* TiMoS2Te2 in P-6m2: PBEsol+DMFT largest lasting moment of a d shell in the paramagnet 0.214 μB, largest instantaneous moment of a d shell 1.753 μB, mass enhancement of the quasiparticles 1.123
* SrMnAgP in P4/nmm: PBEsol+DMFT largest lasting moment of a d shell in the paramagnet 2.287 μB, largest instantaneous moment of a d shell 2.824 μB
* orthorhombic LiNi₂ in Pnma, fixed MgNi₂ cell: PBEsol+DMFT largest lasting moment of a d shell in the paramagnet 0.374 μB, largest instantaneous moment of a d shell 1.012 μB, mass enhancement of the quasiparticles 2.773
* cubic Co₂GeMn in Fm-3m: PBEsol+DMFT largest lasting moment of a d shell in the paramagnet 3.368 μB, largest instantaneous moment of a d shell 3.554 μB
* orthorhombic FeMgPdPt in Pmma, Pmma ordering, 75% unlike pairs: PBEsol+DMFT largest lasting moment of a d shell in the paramagnet 2.834 μB, largest instantaneous moment of a d shell 2.944 μB
* orthorhombic CaNiSi₂ in Cmcm: PBEsol+DMFT largest lasting moment of a d shell in the paramagnet 0.028 μB, largest instantaneous moment of a d shell 0.950 μB, mass enhancement of the quasiparticles 1.068
* A15 V3Ge in Pm-3n, -1.5% uniaxial strain along [110]: PBEsol+DMFT largest lasting moment of a d shell in the paramagnet 0.313 μB, largest instantaneous moment of a d shell 1.891 μB, mass enhancement of the quasiparticles 1.329
* tetragonal Al₄LuNb₂ in I4/mmm: PBEsol+DMFT largest lasting moment of a d shell in the paramagnet 0.050 μB, largest instantaneous moment of a d shell 1.752 μB, mass enhancement of the quasiparticles 1.071
* orthorhombic Nb₂Rh in Fmmm: PBEsol+DMFT largest lasting moment of a d shell in the paramagnet 0.088 μB, largest instantaneous moment of a d shell 1.734 μB, mass enhancement of the quasiparticles 1.127
* tetragonal BaLaO₆Ru₂ in P4/mmm, fixed BaLaFe₂O₆ cell: PBEsol+DMFT largest lasting moment of a d shell in the paramagnet 0.681 μB, largest instantaneous moment of a d shell 1.548 μB, mass enhancement of the quasiparticles 1.771
* tetragonal FeMn₄Ni₄Pt in P4mm, (001)-plane biaxial strain: -0.8%: PBEsol+DMFT largest lasting moment of a d shell in the paramagnet 3.558 μB, largest instantaneous moment of a d shell 3.710 μB
* rhombohedral Al₄CoPtRh₂ in R-3m, (0001)-plane biaxial strain: +2%: PBEsol+DMFT largest lasting moment of a d shell in the paramagnet 0.637 μB, largest instantaneous moment of a d shell 1.427 μB, mass enhancement of the quasiparticles 1.697
* tetragonal As₂GaNi₇ in I4/mmm: PBEsol+DMFT largest lasting moment of a d shell in the paramagnet 0.075 μB, largest instantaneous moment of a d shell 0.996 μB, mass enhancement of the quasiparticles 1.383
* WV2O6 in P42/mnm, +1.5% uniaxial strain along [100]: PBEsol+DMFT largest lasting moment of a d shell in the paramagnet 1.904 μB, largest instantaneous moment of a d shell 2.150 μB
* tetragonal Fe₄Pt₃ in I4/mmm: PBEsol+DMFT largest lasting moment of a d shell in the paramagnet 2.392 μB, largest instantaneous moment of a d shell 2.686 μB
* monoclinic NbSn₂Te₄ in C2/m, fixed Ti₂NbTe₄ cell: PBEsol+DMFT largest lasting moment of a d shell in the paramagnet 0.439 μB, largest instantaneous moment of a d shell 1.847 μB, mass enhancement of the quasiparticles 1.197
* TiRhCoCd in F-43m: PBEsol+DMFT largest lasting moment of a d shell in the paramagnet 0.146 μB, largest instantaneous moment of a d shell 1.594 μB, mass enhancement of the quasiparticles 1.324
* tetragonal Fe₇Mn in I4/mmm: PBEsol+DMFT largest lasting moment of a d shell in the paramagnet 1.839 μB, largest instantaneous moment of a d shell 2.631 μB
* Mn2PbAl in P4/mmm: PBEsol+DMFT largest lasting moment of a d shell in the paramagnet 3.086 μB, largest instantaneous moment of a d shell 3.322 μB
* tetragonal AgRu₈ in I4/mmm: PBEsol+DMFT largest lasting moment of a d shell in the paramagnet 0.457 μB, largest instantaneous moment of a d shell 1.649 μB, mass enhancement of the quasiparticles 1.607
* orthorhombic CrCu₃ in Pmmn: PBEsol+DMFT largest lasting moment of a d shell in the paramagnet 3.959 μB, largest instantaneous moment of a d shell 4.099 μB
* tetragonal Cu₄NiS₅ in I-4: PBEsol+DMFT largest lasting moment of a d shell in the paramagnet 0.215 μB, largest instantaneous moment of a d shell 1.174 μB, mass enhancement of the quasiparticles 1.150
* orthorhombic AgMnTe₂Tl in F222, under an applied pressure of 0.5 GPa: PBEsol+DMFT largest lasting moment of a d shell in the paramagnet 4.777 μB, largest instantaneous moment of a d shell 4.801 μB
* CuAu-type NiPt, +1.5% shear, axes [001] and [100]: PBEsol+DMFT largest lasting moment of a d shell in the paramagnet 0.323 μB, largest instantaneous moment of a d shell 1.065 μB, mass enhancement of the quasiparticles 1.638